trigonal Ag1 F6 Ni1 Ru1 (P-31c); r²SCAN+U; formation enthalpy: -1.83 eV per atom
monoclinic Au1 Pd1 Se4 (P2/m); r2SCAN; formation enthalpy: -0.20 eV per atom
triclinic Cs2 Cu1 O8 Se2 (P-1); r²SCAN+U; formation enthalpy: -1.26 eV per atom
monoclinic Ca2 Cu2 Ge1 (C2/c); r2SCAN; formation enthalpy: -0.36 eV per atom
Li2Mo4O13 (P-1); r2SCAN; formation enthalpy: -2.15 eV per atom
tetragonal C1 Co2 Cr1 Ga1 (P4/mmm); r2SCAN; formation enthalpy: 0.01 eV per atom
rhombohedral Cr1 Mo1 N4 Rb2 (R3); r2SCAN; formation enthalpy: -0.58 eV per atom
cubic Ga2 Ni6 Y3 (Im-3m); r2SCAN; formation enthalpy: -0.52 eV per atom
triclinic Hg2 Ir1 O6 Rb2 (P-1); r2SCAN; formation enthalpy: -0.91 eV per atom
monoclinic Ag2 N1 S1 Sr6 (P21/c); r²SCAN+rVV10; formation enthalpy: -0.73 eV per atom
YCoGa4 (Cmcm); r2SCAN; formation enthalpy: -0.48 eV per atom
monoclinic Ce1 K3 Pb2 Se6 (C2/m); r²SCAN+rVV10; formation enthalpy: -1.26 eV per atom
CaOsO3 (Pnma); r2SCAN; formation enthalpy: -1.96 eV per atom
cubic Ni1 O6 Rh1 Sr2 (Fm-3m); r²SCAN+U; formation enthalpy: -1.90 eV per atom
monoclinic C16H12N2O (P21); r²SCAN+rVV10; formation enthalpy: -0.04 eV per atom
Tl2BaUCl8 (Pmmm); r²SCAN+rVV10; formation enthalpy: -2.05 eV per atom
rhombohedral Ba3 O6 W1 (R-3); r2SCAN; formation enthalpy: -2.87 eV per atom
tetragonal Al4 Ir1 La1 Si2 (P4/mmm); r2SCAN; formation enthalpy: -0.72 eV per atom
tetragonal La1 Ni2 P1 Sb1 (P4/nmm); r2SCAN; formation enthalpy: -0.91 eV per atom
orthorhombic La3 Ru1 Sn2 (Pnma); r2SCAN; formation enthalpy: -0.73 eV per atom
monoclinic Au2 Ca6 Ir1 (P21/c); r2SCAN; formation enthalpy: -0.51 eV per atom
BaAgF4 (C2/c); r2SCAN; formation enthalpy: -2.72 eV per atom
rhombohedral Ir3 Mg2 Si1 (R-3m); r2SCAN; formation enthalpy: -0.53 eV per atom
La2PdCuGe4 (Amm2); r2SCAN; formation enthalpy: -0.79 eV per atom
CsK3Ag2As2 (Pm); r²SCAN+rVV10; formation enthalpy: -0.47 eV per atom
tetragonal ordered Zr0.2Ti0.8Rh (P4/mmm); r2SCAN; formation enthalpy: -0.80 eV per atom
NbNi4Pd (F-43m); r2SCAN; formation enthalpy: -0.28 eV per atom
LaNi3Pd2 (P6/mmm); r2SCAN; formation enthalpy: -0.36 eV per atom
hexagonal Ge6 La1 Sr2 (P6/mmm); r2SCAN; formation enthalpy: -0.56 eV per atom
tetragonal Ge1 Hg1 K2 O4 (I-4); r2SCAN; formation enthalpy: -1.52 eV per atom
tetragonal Ga2 Nb5 Sb1 (I4/mcm); r2SCAN; formation enthalpy: -0.43 eV per atom
monoclinic Al1 Pt2 Sn1 (P21/m); r2SCAN; formation enthalpy: -0.78 eV per atom